First-principles data

antifluorite K₂Se (No. 225), on the lattice of K2S
functional: WC
lowest zone-centre optic mode frequency (negative when imaginary): 138.8 cm^-1

PtS (No. 131), +2% biaxial strain in the (001) plane
functional: DFT (PBEsol)
lowest zone-centre optic mode frequency (negative when imaginary): 106.7 cm^-1

Zn2NCl (P3m1), +2% biaxial strain in the (0001) plane, other dimensions held
functional: PBE+D3(BJ)
lowest zone-centre optic mode frequency (negative when imaginary): 70.98 cm^-1

MgI₂, two-dimensional (2D) nanosheet, +1.6% uniaxial strain in its plane, at right angles to a shortest lattice vector
functional: MACE-MPA-0 (machine-learned potential)
lowest zone-centre optic mode frequency (negative when imaginary): 56.97 cm^-1